Calculated properties

crystal, space group, case, theory, remark, substitution energy [eV]
rhombohedral ordered Cd₀.₅Zn₀.₅O, R3m, "Cl on the O site (ClO) (next to 3 Cd and 1 Zn), 1 out of 16", r²SCAN+rVV10, -, 1.21
tetragonal N4 Sc4 Ti1, I4/m, "La on the Sc site (LaSc), 1 out of 16", HSE06, doubtful: it includes the strain energy of another functional's geometry, 3.05
rhombohedral Sb4 Te3, R-3m, "Mn on the Sb site (MnSb) (6-fold site), 1 out of 28", r2SCAN, -, -1.01
TaWMo2Se8, Imm2, "In substituting for Mo, 1 in 4", LDA, doubtful: it includes the strain energy of another functional's geometry, 4.14
orthorhombic Co2 La5 Sn1, Fmmm, "Fe on the Co site (FeCo), 1 out of 8", PET-OMat-S (machine-learned potential), -, 0.58
1T-SiTe2, P-3m1, "Pb substituting for Si, 1 in 9", rSCAN, doubtful: it includes the strain energy of another functional's geometry, -0.03
tetragonal Ga5 Ru1 Sc1, P4/mmm, "Hf on the Sc site (HfSc), 1 out of 4", PBEsol, -, 0.52
monoclinic Sb2 Ta1 Zr5, C2/c, "As on the Sb site (AsSb), 1 out of 8", r2SCAN, -, -0.37
cubic As1 Co1 S1, P2₁3, "Se on the As site (SeAs), 1 out of 8", PET-MAD-S 1.6+D3(BJ) (machine-learned potential), -, 0.30
Nb8C3N5, Amm2, "Cl substituting for C (site 2 of 3), 1 in 6", PBEsol, -, 0.61
rhombohedral Ge2 Se3, R-3m, "Sb on the Se site (SbSe) (6-fold site), 1 out of 21", PBEsol, doubtful: it includes the strain energy of another functional's geometry, 0.72
pyrochlore Tl₂Pt₂O₇, -, "Ge on the Tl site (GeTl), 1 out of 8", vdW-DF-C09, doubtful: it includes the strain energy of another functional's geometry, -0.30
TaV2MoO6, P1, "N substituting for O (site 2 of 2), 1 in 18", r2SCAN, doubtful, 2.56
alpha-TeO₂, P4₁2₁2, "Hf on the Te site (HfTe), 1 out of 8", rev-vdW-DF2, doubtful: it includes the strain energy of another functional's geometry, -8.07
VRuGa, I4mm, "W substituting for V, 1 in 9", HSE06, -, 1.14
Mn3FeB4, Pm, "Cr substituting for Fe, 1 in 4", HSE06, doubtful: it includes the strain energy of another functional's geometry, -0.11
tetragonal Ca11 Sr1, P4/mmm, "Ba on the Ca site (BaCa) (site 3 of 5), 1 out of 22", AM05, doubtful: it includes the strain energy of another functional's geometry, 0.29
triclinic Ca3 Pt1 Zn3, P-1, "Cu on the Pt site (CuPt), 1 out of 4", PBEsol, -, 1.72
tetragonal Be1 Li2 Si1 Te4, I-4, "Mg on the Be site (MgBe), 1 out of 4", r2SCAN, -, -1.04
monoclinic B3 Co1 Fe1 Ni1, Cm, "Cu on the Ni site (CuNi) (site 2 of 2), 1 out of 6", r2SCAN, doubtful, 1.15
Sr2SnO4, Cmce, "Bi substituting for Sn, 1 in 4", r2SCAN, -, 3.45
monoclinic Ir2 La5 O12, C2/m, "Sn on the Ir site (SnIr), 1 out of 4", HSE06, -, -2.77
triclinic Ag4 Al5, P-1, "Pd on the Ag site (PdAg) (site 1 of 2), 1 out of 16", MS-PBEl, doubtful: it includes the strain energy of another functional's geometry, -1.46
IrPt2Al3, Fmmm, "Zn substituting for Al (next to 4 Al, 2 Ir and 6 Pt), 1 in 12", r2SCAN, -, 0.75